DFT results

L10 NiZn [P4/mmm] / DFT-r2SCAN / mean density of states in a window of roughly ±0.2 eV centred on EF: 0.303 states/eV per atom
HgMg4ZnS4Se2 [Cm] / r²SCAN+D4 / harmonic average of the effective mass of holes over crystal directions: 0.623 m_e
B1 ScN, neutral missing scandium atom, 32-site supercell / DFT-PBE / calculated maximum bandgap in the neighbourhood of the Fermi energy: 0.402 eV / calculated energy separation between the highest filled and lowest empty states: 0.000 eV [observed: undoped ScN (Fm-3m): band gap = 0.9 eV]
Mo2Re [Fmmm] / DFT-PBEsol / V/N: 15.1 Å3/atom
MgZn5O6 [P3m1], fluorine substituting for oxygen (site 2 of 6), 1/18 substitution / DFT-PBEsol / lattice constant a: 3.263 angstrom / lattice constant c: 15.71 angstrom / average distance from the impurity site to the 4 nearest atoms: 2.185 angstrom / per-atom volume change ΔV/V0: 1.790 %
AuSe [C2/m] / PET-OMAD-S (machine-learned potential) (remark: doubtful: it relaxed to a cell whose proportions differ from the given one's by over 8%) / ΔHf: -0.05 eV atom⁻¹ [observed: formation enthalpy = -3.9 kJ/mol (β, 298 K)]
ScTa2NbRe2 [Cm] / DFT-r2SCAN / mean density of states in a window of roughly ±0.4 eV centred on EF: 0.443 states/eV per atom / ΔE_mix vs. Cm ScNb3Re2 and Cm ScTa3Re2: 9.704 meV atom⁻¹
wolframite-type InTaO4, (0 0 1) surface plane, 10.3 Å thin film / DFT-r2SCAN / surface formation energy: 1.53 J/m2
Ta2N [I41/amd], (1 1 0) surface plane, 4.6 Å thin film / DFT-PBEsol / electron work function: 3.89 eV
InGaO3 [R-3] / HSE06@PBE / calculated direct band gap: 3.171 eV [observed: InGaO3 (β-Ga2O3 type, C2/m): band gap = 3.3 eV (approximate)]
PbCaZrTiO6 [I-4] / DFT-r2SCAN / ρ: 6.318 g cm⁻³ / average nearest-neighbor distance: 2.095 angstrom / lattice constant a: 5.588 angstrom / lattice constant c: 8.120 angstrom / average distance between Ti and its 6 nearest neighbours: 1.969 angstrom / average distance between Zr and its 6 nearest neighbours: 2.089 angstrom
AuCu I, silver substituting for copper, x_Ag = 25% / LAK / mean density of states in a window of roughly ±0.4 eV centred on EF: 0.286 states/eV per atom